We ran RPBE//rev-vdW-DF2 on the Ta(CH3O)4N(a) → Ta(CH3O)4(a) + N(a) step on an ε-TaN(10-11) slab terminated by N (remark: the saddle has no imaginary mode on a rigid slab; the barrier may be too low, as DFT didn't follow the whole path) and found that its barrier height from the adsorbed reactant to the transition state is 0.95 eV.
When the cleavage of the Zr–O bond by H3PO4 in water for the Zr(OH)2F-OZr(OH)3 cluster model of ZrO2 (3 additional explicit water molecules, 1 M etchant, pathway in which the metal first binds the incoming group) is calculated with ωB97M-V/C-PCM//B3LYP-D4 (remark: this method missed its lab check; the metal has fewer neighbors than in many solids, so may react far more easily than its film; the metal may hold too few waters; ωB97M-V's barriers on metals are below measured ones; forms with a further bridge, which can be much lower, were left out), the ΔG‡(25 °C, largest rise from reactants or any earlier minimum, incl. off-path) is 65.7 kJ/mol and the base-10 logarithm of the per-bond Eyring rate in s⁻¹ at 25 °C and an etchant concentration of 1 mol L⁻¹ is 1.3.
We ran r2SCAN+rVV10//rev-vdW-DF2 on the reaction TiCpCl3* → TiCpCl2* + Cl* on Al-terminated γ-TiAl(110) precovered with 17.5 Al per nm² (in-plane cell area 1.37 nm²) (remark: the same calculation in rev-vdW-DF2 missed its lab check on clean surfaces' barriers; the energy of spin polarization is rev-vdW-DF2's; the slab's lower magnetic state isn't used) and found that its apparent activation energy relative to the gas-phase reactant is -1.23 eV.
We ran optB88-vdW//rev-vdW-DF2 on the reaction Al(iPr-amd)(CH3)2* → Al(iPr-amd)(CH3)* + CH3* on Co(0001) (iPr-amd: N,N'-diisopropylacetamidinate) (remark: the same calculation in rev-vdW-DF2 missed its lab check; no saddle, as the path falls straight to the products) and found that its peak energy of the proposed reaction pathway with respect to the adsorbed reactant is 0.42 eV and its apparent activation energy along the proposed path, relative to the reactant in the gas phase is -0.87 eV.
When the reaction Al(CH3)2Cl* → Al(CH3)2* + Cl* on Al/Co-terminated CoAl(110) precovered with 17.6 Co per nm² (0.91 nm² cell) is calculated with RPBE//rev-vdW-DF2 (remark: may include the slab's own magnetism; no saddle, as the path falls straight to the products; a reactant or product has no intact minimum; further bonds break past the saddle), the apparent activation energy along the proposed path, relative to the reactant in the gas phase is -0.41 eV.
When MoB [I41/amd] is calculated with r2SCAN + SOC (remark: not checked against measurements), the Fermi surface area (both spin channels included) is 29.2 Å⁻², the average Fermi velocity is 6.52 ×10⁵ m/s and the density of states at the Fermi level is 0.310 states/(eV atom).
When the band of the O-H stretch of weakly hydrogen-bonded OH bonded to three La (one mode per cell) at the reacting site after the step O-H* + SiMe3(NMe2) → O-SiMe3* + HNMe2 on hydroxylated hexagonal La2O3(0001), with 10.0 OH per nm² (1.2 nm² cell) is calculated with DFT-PBEsol (remark: such values missed their lab check in r2SCAN+rVV10; one of several forms of this termination; the product may have lower forms), the ω_harm is 3655 cm-1.
We ran r2SCAN molecular dynamics on one impact of a neutral 25 eV Kr atom on bare α-SiO2 (quartz) (0001), siloxane-closed (incident along the normal, aimed at a point 0.1 Å from the highest Si atom, on a line that passes 1.57 Å from O at the top and 1.51 Å from O 0.1 Å below the top, slab at 0 K, depths below the host's highest atom, negative above it) (remark: one trajectory, not a mean) and found that its instantaneous penetration depth of the projectile at 106.8 fs is -1.18 Å and its instantaneous penetration depth of the projectile at 147.7 fs is -1.75 Å.